First-principles data

When the point defect Ta$_{\mathrm{Nb}}$ in NbVO$_5$ [Pnma] (sublattice concentration 1/4) is calculated with DFT (r2SCAN), the cell parameter a is 11.90 angstrom, the unit-cell edge length b is 5.555 angstrom, the unit-cell parameter c is 6.978 angstrom, the average nearest-neighbor distance at the 6-coordinate dopant site is 1.971 angstrom and the volumetric strain based on volume per atom is -0.069 %.
When the point defect Pd$_{\mathrm{Au}}$ (next to 7 Au and 3 In) in Au$_7$In$_3$ [P$\bar{3}$c1] (sublattice concentration 1/42) is calculated with DFT (r2SCAN), the cell parameter a is 12.41 angstrom, the unit-cell parameter c is 8.608 angstrom, the average nearest-neighbor distance at the 10-coordinate dopant site is 2.877 angstrom and the volumetric strain based on volume per atom is -0.230 %.
When CuAsSe [Pnma] is calculated with DFT (r2SCAN), the cell parameter a is 11.74 angstrom, the unit-cell edge length b is 3.932 angstrom and the unit-cell parameter c is 5.570 angstrom.
We ran DFT-PBEsol on the point defect Ge$_{\mathrm{C}}$ in RuCo$_2$AlC [P4/mmm] (16.7% Ge doping) and found that its cell parameter a is 3.719 angstrom, its unit-cell parameter c is 3.984 angstrom, its average nearest-neighbor distance at the 6-coordinate dopant site is 2.387 angstrom and its volumetric strain based on volume per atom is 1.552 %.
We ran DFT (r2SCAN) on the point defect Cl$_{\mathrm{I}}$ (site 1 of 4) in Rb$_2$FeI$_4$ [P2$_1$] (sublattice concentration 1/16) and found that its cell parameter a is 7.825 angstrom, its unit-cell edge length b is 8.186 angstrom, its unit-cell parameter c is 10.21 angstrom, its average distance from the dopant atom to the nearest neighboring atom is 2.280 angstrom and its volumetric strain based on volume per atom is -1.889 %.
When Zr2W2C3 [R-3m] is calculated with DFT (r2SCAN), the cell parameter a is 3.163 angstrom, the unit-cell parameter c is 30.70 angstrom, the crystal density is 10.98 g cm⁻³, the nearest-neighbor distance averaged over all atoms is 2.199 angstrom and the smallest interatomic separation is 2.132 angstrom.
When InGaAl₂S₆ [R3, rhombohedral] is calculated with DFT (r2SCAN), the cell parameter a is 6.202 angstrom and the unit-cell parameter c is 16.74 angstrom.
When the point defect In$_{\mathrm{Lu}}$ in zircon lutetium vanadate (sublattice concentration 1/6) is calculated with DFT (r2SCAN), the cell parameter a is 6.985 angstrom, the unit-cell parameter c is 6.227 angstrom, the average nearest-neighbor distance at the 8-coordinate dopant site is 2.323 angstrom and the volumetric strain based on volume per atom is -0.704 %.